Calculated properties

| Compound | Space group | System | Theory | Remark | Result |
|---|---|---|---|---|---|
| gaseous AlH2(hmds) | - | name: (bis(trimethylsilyl)amido)dihydridoaluminium | binary-encounter-Bethe (BEB) theory on Hartree-Fock orbitals with an ωB97M-V threshold | not checked against measurements | electron-impact ionization rate coefficient (Maxwellian electrons, kT = 2 eV) 5.5e-16 m³/s; electron-impact ionization rate coefficient (Maxwellian electrons, kT = 3 eV) 4.9e-15 m³/s; electron-impact ionization rate coefficient (Maxwellian electrons, kT = 5 eV) 3.5e-14 m³/s; electron-impact ionization rate coefficient (Maxwellian electrons, kT = 10 eV) 1.9e-13 m³/s |
| bare (110) face of tungsten | - | reaction Mo(CO)6 → Mo(CO)5* + CO* at a full inhibitor layer of (dimethylamino)trimethylsilane (bound by SiMe3(NMe2) → SiC5H14N* + ½ H2; 2.0 per nm²), less one molecule per cell,, 1.48 nm² supercell, gas pressure 10 Pa | transition-state theory on optB88-vdW//r2SCAN+rVV10 | not checked against measurements; an upper limit; with estimated vibrations | log10 of the reaction probability per collision (250 °C) 0.0 |
| bare m-HfO<sub>2</sub>(-111) surface | - | ordered monolayer of the sulfonic acid C12H26O3S (R-SO3H → RSO3* + H*, R = dodecyl, H* on a surface anion), 1-molecule cell, 2.29 molecules/nm² | BEEF-vdW on rev-vdW-DF2 geometries | not checked against measurements | reaction energy per molecule (from the uncoated surface and the gas, negative if favourable) -3.44 eV |
| bare (0001) face of ruthenium | - | bis(ethylcyclopentadienyl)ruthenium adsorbed on a full inhibitor layer of chlorotrimethylsilane (bound by SiMe3Cl → SiC3H8Cl* + ½ H2; 1.9 per nm²), simulation cell cross-section 1.57 nm² | transition-state theory on rev-vdW-DF2//r2SCAN+rVV10 | not checked against measurements; with estimated vibrations | Arrhenius activation energy of molecular desorption (250 °C) 1.15 eV; log10 of the rate constant of molecular desorption in s⁻¹ (150 °C) 4.8; log10 of the rate constant of molecular desorption in s⁻¹ (250 °C) 7.5; log10 of the rate constant of molecular desorption in s⁻¹ (350 °C) 9.2 |
| rutile phase of TiO<sub>2</sub> | - | coherently strained (001) film, biaxial ε<sub>∥</sub> = +2%, I-4 symmetry | PBEsol | not checked against measurements | lowest zone-center optical phonon (24-atom cell, no LO-TO splitting) 26 cm-1; highest zone-center optical phonon (24-atom cell, no LO-TO splitting) 772 cm-1 |
| an isolated pair of neutral Cl and Au atoms | - | lowest electronic state found | scalar-relativistic r2SCAN | - | highest occupied orbital energy (0.3 Å apart) -3.83 eV; highest occupied orbital energy (0.35 Å apart) -3.55 eV; highest occupied orbital energy (0.4 Å apart) -3.23 eV; highest occupied orbital energy (0.45 Å apart) -3.01 eV; highest occupied orbital energy (0.5 Å apart) -2.83 eV; highest occupied orbital energy (0.6 Å apart) -2.73 eV |
| amorphous indium gallium zinc oxide (In:Ga:Zn = 2:3:1 in atomic ratio) with interstitial oxygen | - | mean across sites | HSE06 (relaxed in HSE06) | a learned potential made the glass; not checked against measurements, and a related check on crystals missed | transition level below conduction band (0/-1) 0.76 eV; transition level below conduction band (-1/-2) 1.51 eV; transition level above valence band (0/-2) 1.59 eV; transition level above valence band (0/-1) 1.98 eV; transition level above valence band (-1/-2) 1.21 eV |
| thermal ALD of Mo on Mo(110) using CpMo(CO)3H followed by N<sub>2</sub>O | - | doses: 10 Pa for 2 s then 100 Pa for 10 s, with 5 s purges | a mean-field microkinetic model on rev-vdW-DF2 (worse than guessing on published processes) | this model missed its lab check; the model has no sink for the precursor's carbon, so any that stays limits growth; no sign that the precursor is stable; saturation is unsure, as dense layers rebuild the surface; rests on which adsorbates are assumed to crowd each other; the precursor may go on decomposing, so the real window may end far lower; the film may be impure | highest temperature of the ALD window (scanned from 50 to 400 °C) 400 °C |
| AlN, layered hexagonal, buckling suppressed by constraint, cation-site dopants Zn (8.33%) and Si (8.33%) | - | in-plane lattice fixed to that of wurtzite (0001) at -3% biaxial strain, one Al<sub>40</sub>Zn<sub>4</sub>Si<sub>4</sub>N<sub>48</sub> special quasirandom structure | r2SCAN | the same calculation in HSE06 missed its lab check | calculated band gap (counting any defect levels) 3.5 eV |
| gaseous LuCl | - | name: lutetium monochloride | ωB97M-V//ωB97X-D3(BJ) | not checked against measurements; includes a large, rough spin-orbit shift | vertical electron affinity 0.16 eV |
| an isolated pair of neutral Y and Bi atoms | - | lowest electronic state found | scalar-relativistic r2SCAN | - | energy of the next electron configuration found above the lowest (0.8 Å apart) 0.81 eV; energy of the next electron configuration found above the lowest (0.9 Å apart) 0.79 eV; energy of the next electron configuration found above the lowest (1 Å apart) 0.77 eV; energy of the next electron configuration found above the lowest (1.1 Å apart) 0.75 eV; energy of the next electron configuration found above the lowest (1.2 Å apart) 0.69 eV; energy of the next electron configuration found above the lowest (1.3 Å apart) 0.08 eV |
| AlHF<sub>2</sub>* on Rh(111) | - | - | detailed balance with unit sticking on RPBE//rev-vdW-DF2 | the same calculation in rev-vdW-DF2 missed its lab check on binding energies; a bond is so stretched that an adsorbate may be little more than its pieces | log10 of the desorption rate constant in s⁻¹ (200 °C) -1.4; log10 of the desorption rate constant in s⁻¹ (300 °C) 1.6; log10 of the desorption rate constant in s⁻¹ (400 °C) 3.7 |
| gaseous RhHCl2 | - | name: dichlorohydridorhodium | ωB97M-V//ωB97X-D3(BJ) | a ground state's spin is unsure | electronic energy of the singlet relative to the triplet 0.07 eV |
| ruthenium interstitial in amorphous Ni<sub>50</sub>Zr<sub>50</sub> | - | geometry-optimized from the largest cavities, site average | r2SCAN | not checked against measurements; a learned potential made the glass | solution energy (against bulk Ru) -0.38 eV |
| L10 CdPd | - | - | TASK | not checked against measurements | Fermi surface area summed over both spins 26.3 Å⁻²; mean Fermi velocity 13.3 ×10⁵ m/s; density of states at the Fermi level 0.225 states/(eV atom) |
| gaseous Al(C2H5)F2 | - | 10 Pa in N<sub>2</sub> carrier gas at 100 Pa | unimolecular rate theory on PBE0-D3(BJ) | the same calculation in ωB97M-V missed its lab check on main-group rates | log10 of the total one-step unimolecular decomposition rate in s⁻¹ (100 °C) -10.4; log10 of the total one-step unimolecular decomposition rate in s⁻¹ (200 °C) -5.6; log10 of the total one-step unimolecular decomposition rate in s⁻¹ (300 °C) -2.4; log10 of the total one-step unimolecular decomposition rate in s⁻¹ (400 °C) -0.1; temperature at which the total one-step unimolecular decomposition rate reaches 0.01 s⁻¹ 315 °C |
| bond scission in SiF<sub>2</sub>I* yielding SiFI* + F* on hexagonal MoSi<sub>2</sub>(10-11) terminated by Si atoms | - | - | harmonic transition-state theory on rev-vdW-DF2 | this method missed its lab check on barriers; the surface itself rearranges | log10 of the backward rate constant in s⁻¹ (300 °C, per site at unit coverages) 10.1 |
| Ru2Si | Pnma | Ru vacancy, the 4c Ru site whose nearest neighbor is Si at 2.45 Å | r2SCAN + dilute-defect thermodynamics | not checked against measurements | effective formation energy at low temperature (stoichiometric crystal) 1.68 eV |
| gaseous Rh(CH2CHCHCH2)Cp | - | 10 Pa in N<sub>2</sub> carrier gas at 100 Pa | unimolecular rate theory on ωB97M-V//PBE0-D3(BJ) | this method missed its lab check on main-group rates; the fastest channel needs a change of spin, so may be far slower; unsure, as CCSD(T) disagrees | log10 of an upper bound on the total one-step unimolecular decomposition rate in s⁻¹ (100 °C) -22.3; log10 of an upper bound on the total one-step unimolecular decomposition rate in s⁻¹ (200 °C) -13.3; log10 of an upper bound on the total one-step unimolecular decomposition rate in s⁻¹ (300 °C) -7.4; log10 of an upper bound on the total one-step unimolecular decomposition rate in s⁻¹ (400 °C) -3.3; temperature at which an upper bound on the total one-step unimolecular decomposition rate reaches 0.01 s⁻¹ 440 °C |
| gaseous CClBr3 | - | name: tribromochloromethane | B2GP-PLYP-D3(BJ)//ωB97X-D3(BJ) | not checked against measurements; the ion is at best metastable | adiabatic ionization energy (the cation is rearranged) 10.07 eV |
| Mg-for-Zr substitution in a monoclinic ZrO<sub>2</sub>(010) stack with TiN(001) electrodes on both sides and 5.5 extra O per nm² | - | in the m-ZrO<sub>2</sub> dielectric, 3.2 Å from the terminating plane of the electrode at interface 1, first shell of 7 O, density per area 9.2×10¹³ cm⁻² | PBEsol | one site in one model; only its sign was checked against measurements | shift of the electron barrier (positive if the effective work function rises) 0.18 eV |
| zinc blende Al0.75Sc0.25N with In on 4.17% of the cation sites | - | stress-free, one quasi-random Al34Sc12In2N48 cell | r2SCAN | not checked against measurements | energy relative to the wurtzite phase 96.7 meV per formula unit |
| Ru(C6H6) adsorbed on Al-terminated RuAl(100) | - | - | rev-vdW-DF2 | - | net Bader charge on the adsorbate -1.63 e; work function change on adsorption (one adsorbate per 1.07 nm²) -0.17 eV; highest harmonic wavenumber of the adsorbate 3100 cm-1 |
| process e⁻ + Nb(NH<sub>2</sub>)<sub>3</sub> → Nb(NH<sub>2</sub>)<sub>2</sub> + NH<sub>2</sub>⁻ (dissociative attachment, gas phase) | - | - | CCSD(T)//ωB97X-D3(BJ) | not checked against measurements | thermochemical threshold energy at 0 K 3.21 eV |
| diamond cubic silicon | - | substitutional Sn paired with an interstitial F atom, charge 0, spin 1/2, about Cs symmetry, nucleus: F with 1 Si at 1.66 Å and 1 Sn at 2.20 Å, part of the defect, 2.2 Å from the atom with the most spin | PBEsol on HSE06 geometries | this charge is never the stable one; probably depends on the cell's size; in a test radical the isotropic part was over 25% off the all-electron value | isotropic ¹⁹F hyperfine coupling a 157 MHz; axial ¹⁹F hyperfine coupling b (A∥ = a + 2b) 5.73 MHz |
| MoZrSi | Pnma | at the r2SCAN equilibrium geometry, lattice constants ordered b < a < c | LAK | - | product ρλ of resistivity and mean free path (constant mean free path, along a) 18.7 ×10⁻¹⁶ Ω m²; product ρλ of resistivity and mean free path (constant mean free path, along b) 29.5 ×10⁻¹⁶ Ω m²; product ρλ of resistivity and mean free path (constant mean free path, along c) 22.2 ×10⁻¹⁶ Ω m²; product ρλ of resistivity and mean free path (constant mean free path, from the conductivity's mean over directions) 22.7 ×10⁻¹⁶ Ω m² |
| wurtzite-structure GaN with 8.33% of its cation sites occupied by B | - | (0001) layer biaxially strained by -2%, one Ga<sub>44</sub>B<sub>4</sub>N<sub>48</sub> quasirandom cell, no configurational averaging | LDA | not checked against measurements | static permittivity perpendicular to c (at fixed strain) 9.30; static permittivity along c (at fixed strain) 10.78 |
| wurtzite GaN co-doped with Ca (16.7% of cation sites) and Hf (16.7% of cation sites) | - | zero stress, one Ga<sub>32</sub>Ca<sub>8</sub>Hf<sub>8</sub>N<sub>48</sub> special quasirandom structure (SQS) | PBEsol | not checked against measurements | longitudinal sound speed along c at open circuit 5.99 km/s |
| alpha-quartz SiO2 | P3221 | interstitial H next to interstitial H, net spin 1 μB at charge -1 and 0 μB at charge -2 | DD-r2SCAN | one charge is never the lowest (negative U); the pair isn't bound at some charges; such values missed their lab check | relaxation energy (charge -1, from the geometry of charge -2) 2.79 eV; relaxation energy (charge -2, from the geometry of charge -1) 2.67 eV |
| Al<sub>2</sub>O<sub>3</sub> on GaAs(001) with As termination | - | O atom (bonded to 3 Al at 1.78 to 1.93 Å; 2.6 Å into the amorphous Al2O3 from the interface) in a stack | PBEsol ΔSCF on HSE06 geometries | atoms' shifts narrowly missed their lab check; one small model of the interface | core-level O 1s binding-energy shift (relative to the mean line inside the amorphous Al2O3) 0.04 eV; initial-state part of the O 1s shift (relative to the mean line inside the amorphous Al2O3) 0.26 eV; final-state (screening) part of the O 1s shift (relative to the mean line inside the amorphous Al2O3) -0.22 eV |
| dissociative ionization of gas-phase MoSCl<sub>4</sub> by electron impact to give MoSCl<sub>3</sub>⁺ + Cl + 2e⁻ | - | - | r2SCAN-D4//ωB97X-D3(BJ) | not checked against measurements | thermochemical threshold energy at 0 K 10.46 eV |
| aluminum- and scandium-doped Pca2_1 HfO<sub>2</sub> with the two dopants on 6.25% and 6.25% of the cation sites respectively and 3.12% of the O sites vacant for charge compensation | - | stress-free, one Hf<sub>28</sub>Al<sub>2</sub>Sc<sub>2</sub>O<sub>62</sub> SQS, monodomain, 1 = long axis, 3 = polarization direction with fluorite as the nonpolar reference | r2SCAN+rVV10 | functionals disagree widely | clamped-ion piezoelectric constant e33 0.46 C/m²; internal-strain part of the piezoelectric constant e33 -0.05 C/m² |